First-principles data

Task: estimate the r²SCAN-D4//ωB97X-D3(BJ) result for gaseous ZrF4(AsH3) (name: (arsine)tetrafluorozirconium) (remark: not checked against measurements; another form is lower in this method).
Answer: adiabatic electron affinity (the anion is in loosely held pieces) 0.48 eV and anion vertical detachment energy (the anion is in loosely held pieces) 2.03 eV

Task: estimate the r²SCAN+rVV10//rev-vdW-DF2 result for Zr(C₂H₅)Cl₃* → Zr(C₂H₄)Cl₃* + H* over the clean Al-terminated D023-ZrAl₃(110) surface (remark: this method puts whole depositions too far uphill).
Answer: reaction energy (each species adsorbed separately) -0.03 eV

Task: estimate the HSE06 result for the C vacancy paired with B replacing C in 4H-silicon carbide (space group P6₃mc, no. 186) (on the quasi-cubic site of C and the quasi-cubic site of C, net spin 1 μB at charge 0 and 0 μB at charge -1) (remark: from an extrapolated curve; such barriers missed their lab check, and real ones can be far lower).
Answer: classical capture barrier from the configuration-coordinate curves (hole capture at charge -1) 1.10 eV

Task: estimate the r²SCAN+rVV10 result for the reaction Hf-O + NH3 → Hf-NH2 + H-O of one molecule with one Hf-O bond in Hf₂Si₂O₅N₂ with an amorphous structure (at one 2.03 Å bond picked as typical, with the attacked Hf bonded to 5 O and 1 N, and the leaving O to 1 Si and 2 Hf at angles of 84° and 131° to the bond, with the molecule beside it, before it reacts) (remark: a learned potential made the glass; other bonds change too).
Answer: Bader charge of the attacked Hf 2.62 e, Bader charge of the leaving O -1.50 e, Bader charge of the molecule's N -1.25 e and Bader charge of the transferred H 0.46 e